Calculated properties

- monoclinic Ca8PbSn3O16 (P2/m): r2SCAN formation energy -2.64 eV/atom
- orthorhombic Ca4Al6O12(O2) (Fmm2): HSE06 formation energy -3.02 eV/atom
- orthorhombic Mg2MnN2 (Immm): r²SCAN+rVV10 formation energy -0.84 eV/atom
- monoclinic LaZrGe2 (P21/m): r²SCAN+rVV10 formation energy -0.87 eV/atom
- Ga4Ti7O16 (R-3m): r2SCAN formation energy -2.74 eV/atom
- orthorhombic Ni3In2Sb (Cmcm): r2SCAN formation energy -0.17 eV/atom
- monoclinic Lu5MgAl5SiO18 (Cm): r2SCAN formation energy -3.41 eV/atom
- orthorhombic Li2C2 (Immm): r2SCAN formation energy -0.08 eV/atom; vs experiment: formation enthalpy -14.2 kcal/mol (orthorhombic)
- hexagonal HfFeSi (P-62m): r2SCAN formation energy -0.68 eV/atom
- orthorhombic Cs2ZnTiSe4 (Fddd): r²SCAN+rVV10 formation energy -1.36 eV/atom
- tetragonal Ba2(PO4)I (I4/mcm): r²SCAN+rVV10 formation energy -2.89 eV/atom
- trigonal Pt2Nb4N3 (P-3m1): r2SCAN formation energy -0.93 eV/atom
- monoclinic RbY4TaO9 (P21/m): r²SCAN+rVV10 formation energy -3.55 eV/atom
- tetragonal YZnAsO (P4/nmm): r²SCAN+rVV10 formation energy -2.06 eV/atom
- monoclinic Cs3Be2AsS2 (C2/m): HSEsol formation energy -0.93 eV/atom
- trigonal Si33C31 (P3m1): r2SCAN formation energy -0.25 eV/atom
- tetragonal ordered Mg0.25Hg0.75S (I-42m): r²SCAN+rVV10 formation energy -0.55 eV/atom
- cubic B3AsO6 (Pa-3): r2SCAN formation energy -2.20 eV/atom
- monoclinic Pd3PtSb4 (P2/m): OFR2 formation energy -0.43 eV/atom
- RePd2 (P-3m1): r²SCAN+rVV10 formation energy 0.06 eV/atom
- monoclinic Al2SnF8 (P2/c): r2SCAN formation energy -3.45 eV/atom
- triclinic Zn8Ta7O24(NSO3) (P1): r²SCANh formation energy -2.36 eV/atom
- tetragonal BaMgAl (P4/nmm): r2SCAN formation energy -0.17 eV/atom
- rhombohedral Li2SrSn2Te4 (R-3m): r2SCAN formation energy -0.92 eV/atom